Calculated properties

ZrTi6Ge4 (R-3m, #166)
functional: r2SCAN+SOC
density of electronic states g(E) within roughly 0.4 eV on either side of the Fermi level: 0.902 states/eV per atom

Zr13V2Ni12Al3 (P1, #1), two solute atoms near each other
functional: hybrid DFT (HSE06)
density of electronic states g(E) within roughly 0.4 eV on either side of the Fermi level: 0.539 states/eV per atom
spin polarisation in the vicinity of the Fermi level: -1.79 %
total spin moment per cell: 4.441 μB
largest on-site spin moment: 2.620 μB

PdAg5Sn2 (P3m1, #156)
functional: hybrid DFT (HSE06)
density of electronic states g(E) within roughly 0.4 eV on either side of the Fermi level: 0.281 states/eV per atom

HfSeTe (C2/m)
functional: TM
density of electronic states g(E) within roughly 0.4 eV on either side of the Fermi level: 0.154 states/eV per atom